First-principles data

DFT (r2SCAN) predicts that tetragonal AgCuZr [I4mm] has a lowest optical phonon frequency at Γ (imaginary shown as negative) of 142.6 1/cm.
MS2 predicts that tetragonal Al3CaFe2 [P4/mmm] (+1.12% [110]/[001] shear strain) has a net magnetic moment μ of 0.69 μB per atom.
DD-RSH-CAM gives Rb4SeS5 [Cm] a calculated E_gap of 3.32 eV.
DFT (r2SCAN) gives Ga2NSb [Pmc21] a lattice constant a of 3.694 angstrom, a b-axis lattice constant of 6.617 angstrom, a c-axis lattice parameter of 6.127 angstrom, a theoretical density of 6.103 g/cm^3, a ⟨d_NN⟩ of 2.162 angstrom and a distance from nitrogen to the closest atom in its first coordination shell of 1.980 angstrom.
DFT (PBEsol) gives monoclinic La3O12Ta2Y2 [Cm] an atomic volume of 14.4 Å^3/atom.
r2SCAN+rVV10 predicts that cubic AgAsCl6Fr2 [Fm-3m] ((001) plane strained biaxially by -1.2%) has an atomic volume of 27.8 Å^3/atom.
GFN1-xTB (tight binding) gives tetragonal B2NP [P-4m2] (at 6 gigapascals) (remark: without LO-TO splitting) a maximum zone-center phonon frequency (no LO-TO splitting) of 929 1/cm.
DFT (PBEsol) predicts that trigonal PdS8SrV2 [P-3] (remark: doubtful) has a m_h* (harmonic average over directions) of 0.875 mₑ.